First-principles data

crystal  symmetry  system  method  remark  result
tetrataenite (NiFe)  -  +0.75% axial strain in the [001] direction  CHGNet 0.3.0 (machine-learned potential)  without LO-TO splitting  highest zone-center phonon 162 cm-1
CsKY2Cd2N4  I-42m  +1.6% biaxial strain in the (001) plane  HSE06@PBE  -  computed band gap 0.98 eV
Nb<sub>2</sub>TiC<sub>3</sub>  Immm  -  GGA-PBEsol  -  computed band gap 0.00 eV
Zn<sub>3</sub>Se<sub>2</sub>Te  P-3m1  -  PET-OMat-S (machine-learned potential)  -  volume 21.0 Å³/atom
Bi2SSeTe  R3m, No. 160  -  DFT-LDA  -  hole mass (harmonic mean over directions) 0.179 m_e
MgCdZn<sub>2</sub>O<sub>4</sub>  R3m  +1.5% (11-20) biaxial strain  GGA-PBEsol  -  energy relative to the unstrained cell 3.137 meV/atom; mean in-plane stress, positive in tension 3.038 GPa
TaNbO<sub>5</sub>  Pm  -2.25% strain along the [100] axis, no transverse cell relaxation  GW (G0W0@PBE)  -  computed band gap 2.96 eV
Pb<sub>5</sub>SeTe<sub>4</sub>  R-3m  -1.5% axial strain in the [11-20] direction  MACE-MPA-0 (machine-learned potential)  -  volume 34.1 Å³/atom
ZnSnO<sub>2</sub>  P4mm  at a pressure of 1.5 GPa  rev-vdW-DF2  -  change in volume -6.472 %
SiPS<sub>3</sub>  -  free-standing 2D crystal  optB86b-vdW  -  electron affinity 4.12 eV
Co<sub>3</sub>NiGe<sub>4</sub>  R3  +1.6% (0001) biaxial strain  GGA-PBEsol  -  energy relative to the unstrained cell 5.868 meV/atom; mean in-plane stress, positive in tension 4.734 GPa
CdI2-type ZrSe<sub>2</sub>  -  lattice parameters set to SnSe<sub>2</sub> values  DFT-LDA  -  bulk modulus 33 GPa
AlBN<sub>2</sub>  P3m1  [1-100], [11-20] shear strain component = +0.75%  HSE06@PBE  -  computed band gap 5.56 eV
L12 HfRh<sub>3</sub>  -  -  GGA-PBE  -  density of states within about 0.2 eV of the Fermi level 0.923 states/eV per atom; mean Fermi velocity 4.142 10⁵ m/s
AgCu<sub>2</sub>Ge  Pm  -  SevenNet-l3i5 (machine-learned potential)  -  bulk modulus 99 GPa
Ta<sub>6</sub>VSiC<sub>4</sub>  P-6m2  -  PET-OMat-S (machine-learned potential)  -  volume 13.1 Å³/atom
IrCu  R-3m  -  GGA-PBEsol  -  volume 13.0 Å³/atom
Mg<sub>4</sub>MoN<sub>4</sub>  P-43m  -  GGA-PBEsol  doubtful  magnetic moment 0.17 μB/atom
Hf<sub>5</sub>TaN<sub>6</sub>  P2/m  -  PET-OMat-S (machine-learned potential)  -  shear modulus (Hill average) 125.5 GPa; Young's modulus (Hill average) 325.6 GPa; Poisson's ratio (Hill average) 0.297; longitudinal speed of sound in a polycrystal 5.586 km/s; transverse speed of sound in a polycrystal 3.000 km/s; elastic Debye temperature 442.0 K
CrFeAl<sub>2</sub>Ge<sub>2</sub>  P-4m2  +3% (100) biaxial strain  GGA-PBEsol  -  lattice constant c 5.919 Å; density 5.657 g/cm³; mean distance to the nearest neighbour 2.510 Å; shortest distance from Al to its first shell of neighbours 2.555 Å; longest distance from Al to its first shell of neighbours 2.765 Å; strain normal to the (100) plane -2.365 %
Sn<sub>3</sub>Si<sub>5</sub>  P3m1  -  PET-OMAD-S (machine-learned potential)  without LO-TO splitting  highest zone-center phonon 434 cm-1
SrMgSi  P4/nmm  -  GGA-PBEsol  -  computed band gap 0.00 eV
hexagonal-diamond Ge  P63/mmc  +3.6% biaxial strain in the (0001) plane, other dimensions held  LAK  -  lowest optical phonon at the zone centre (negative if imaginary) 62.84 cm⁻¹
Ti<sub>2</sub>Se<sub>3</sub>S  -  free-standing 2D crystal, under an in-plane biaxial strain of +4.5%  HSE06 hybrid DFT  -  ionization potential 6.89 eV
Sc<sub>4</sub>Ga<sub>3</sub>N<sub>7</sub>  Cm  -  PET-OMat-S (machine-learned potential)  -  formation energy -1.10 eV/atom
ZrTiSi<sub>4</sub>  F222  -  PET-OMat-S (machine-learned potential)  -  formation energy -0.51 eV/atom
Cu<sub>2</sub>InAlO<sub>4</sub>  P-3m1  -  PET-OMAD-S+D3(BJ) (machine-learned potential)  -  volume 11.5 Å³/atom
Sn<sub>2</sub>SbNbO<sub>6</sub>  Amm2  -  PBE0  -  computed band gap 2.55 eV
Mo2CuAl5  P4/mmm  -  GGA-PBE  -  formation energy -0.27 eV/atom
YScAlN<sub>3</sub>  Imm2  -  r2SCAN meta-GGA  doubtful  electron effective mass 0.32 m_e
PdNiSi<sub>2</sub>  P2<sub>1</sub>/m  +3% (001) biaxial strain  PET-OMat-S (machine-learned potential)  -  energy relative to the unstrained cell 13.82 meV/atom; mean in-plane stress, positive in tension 5.280 GPa
YVCoAu  Amm2  -  GGA-PBE  -  density of states within about 0.2 eV of the Fermi level 0.711 states/eV per atom; mean Fermi velocity 2.303 10⁵ m/s